Compound, Space group, Functional, r2SCAN electron-phonon coupling strength
HfTeS, P-3m1, linear response in r²SCAN, 0.31
Bi2Ac, C2/m, linear response in r²SCAN, 0.55
RuBe4Al, F-43m, linear response in r²SCAN, 0.39
YLa6S8, Fm-3m, linear response in r²SCAN, 0.27